{"compound": "H-terminated Si(001)-(2×1)", "system": "reaction GaCl3(g) + H* → GaCl2* + HCl(g) (exchange with a surface group; the two bonds swap partners) at a surface Si atom, 2.36 nm² cell", "method": "ωB97M-V//r²SCAN+rVV10", "remark": "not checked against measurements", "adsorption energy before reaction (negative if bound) [eV]": -0.66, "reaction energy (from the separated reactants to the separated products) [eV]": 0.18, "reaction energy (from the separated reactants to the adsorbed products, before desorption) [eV]": -0.18, "desorption energy of the gaseous product [eV]": 0.36}
{"compound": "bare α-quartz SiO2(0001), closed by siloxane bridges", "system": "etch step (*O)4Si + HF(g) → (*O)3SiF + *OH (HF breaking the Si-O back bond), 1.44 nm² cell", "method": "ωB97M-V//r²SCAN+rVV10", "remark": "not checked against measurements", "adsorption energy before reaction (negative if bound) [eV]": -0.23, "reaction energy (from the separated reactants to the product) [eV]": 1.03}